DFT results

transition-state theory on RPBE with PBEsol's prefactor run on a single Hf adatom at a close-packed step of V(110) (remark: the same calculation in r2SCAN+rVV10 missed its lab check on barriers; the program warned about an electronic state) finished: jump rate per path over the step edge to the lower terrace at 25 °C = 4.7e-12 s⁻¹, jump rate per path over the step edge to the lower terrace at 100 °C = 2.4e-07 s⁻¹, jump rate per path over the step edge to the lower terrace at 250 °C = 0.054 s⁻¹, jump rate per path over the step edge to the lower terrace at 400 °C = 51 s⁻¹
transition-state theory on RPBE with PBEsol's prefactor run on a single Mn adatom at an A step (with a square microfacet) of Pd(111) (remark: the same calculation in r2SCAN+rVV10 missed its lab check on barriers; the slab's magnetism may be an artefact) finished: jump rate per path over the step edge to the lower terrace at 25 °C = 5400 s⁻¹, jump rate per path over the step edge to the lower terrace at 100 °C = 290000 s⁻¹, jump rate per path over the step edge to the lower terrace at 250 °C = 2.7e+07 s⁻¹, jump rate per path over the step edge to the lower terrace at 400 °C = 3.4e+08 s⁻¹
transition-state theory on RPBE with r2SCAN+rVV10's prefactor run on single Cr adatom at an A step (with a square microfacet) of Ir(111) (remark: the same calculation in r2SCAN+rVV10 missed its lab check on barriers) finished: jump rate per path over the step edge to the lower terrace at 25 °C = 5.9e+06 s⁻¹, jump rate per path over the step edge to the lower terrace at 100 °C = 8.1e+07 s⁻¹, jump rate per path over the step edge to the lower terrace at 250 °C = 1.6e+09 s⁻¹, jump rate per path over the step edge to the lower terrace at 400 °C = 8.5e+09 s⁻¹
transition-state theory on r2SCAN+rVV10 run on a single Mo adatom at a B step (with a triangular microfacet) of Os(0001) (remark: this method missed its lab check on barriers) finished: jump rate per path over the step edge to the lower terrace at 25 °C = 2.3 s⁻¹, jump rate per path over the step edge to the lower terrace at 100 °C = 650 s⁻¹, jump rate per path over the step edge to the lower terrace at 250 °C = 410000 s⁻¹, jump rate per path over the step edge to the lower terrace at 400 °C = 1.4e+07 s⁻¹
transition-state theory on RPBE with PBEsol's prefactor run on single Fe atom adsorbed at a close-packed step of Nb(110) (remark: the same calculation in r2SCAN+rVV10 missed its lab check on barriers; the adatom is metastable, as it's lower once it enters or rearranges the surface; the slab's magnetism may be an artefact) finished: jump rate per path over the step edge to the lower terrace at 25 °C = 1.7e-05 s⁻¹, jump rate per path over the step edge to the lower terrace at 100 °C = 0.049 s⁻¹, jump rate per path over the step edge to the lower terrace at 250 °C = 430 s⁻¹, jump rate per path over the step edge to the lower terrace at 400 °C = 65000 s⁻¹
transition-state theory on RPBE with r2SCAN+rVV10's prefactor run on single Pd adatom at an A step (with a square microfacet) of Re(0001) (remark: the same calculation in r2SCAN+rVV10 missed its lab check on barriers) finished: jump rate per path over the step edge to the lower terrace at 25 °C = 150000 s⁻¹, jump rate per path over the step edge to the lower terrace at 100 °C = 4.4e+06 s⁻¹, jump rate per path over the step edge to the lower terrace at 250 °C = 2e+08 s⁻¹, jump rate per path over the step edge to the lower terrace at 400 °C = 1.6e+09 s⁻¹
transition-state theory on r2SCAN+rVV10 run on single Sn adatom at a triangular-microfacet step edge (B step) on the (111) face of Au (remark: this method missed its lab check on barriers) finished: jump rate per path over the step edge to the lower terrace at 25 °C = 64000 s⁻¹, jump rate per path over the step edge to the lower terrace at 100 °C = 2e+06 s⁻¹, jump rate per path over the step edge to the lower terrace at 250 °C = 9.7e+07 s⁻¹, jump rate per path over the step edge to the lower terrace at 400 °C = 8.4e+08 s⁻¹